Computed values

- Zn2Sr3Ba3 (Immm): DFT (r2SCAN) mean bond length at the Ba site for 12-fold coordination 4.115 Å